formula & symmetry & theory & result \\
\hline
Ta2NiTe6 & C2/m & r²SCAN+rVV10 & absolute value of the nuclear quadrupole coupling constant of tantalum 569 MHz; highest pure quadrupole resonance frequency of tantalum 121 MHz \\
LaHfSn3 & P6_3/mmc & r²SCAN & absolute value of the nuclear quadrupole coupling constant of hafnium 1562 MHz; highest pure quadrupole resonance frequency of hafnium 335 MHz; V_zz at the Sn nucleus 6.82 ×10²¹ V/m²; asymmetry parameter of the electric field gradient at Sn 1 \\